Computed values

When Ta6C5N (Amm2) is calculated with PET-MAD-S 1.6 (machine-learned potential), the energy relative to the composition-weighted average of TaN and TaC in their P-62m forms is -16.90 meV/atom. When C2NTa3 (Ama2, orthorhombic) is calculated with OFR2 (remark: doubtful: it includes the strain energy of another functional's geometry), the energy relative to the composition-weighted average of TaN and TaC in their P-62m forms is -35.62 meV/atom.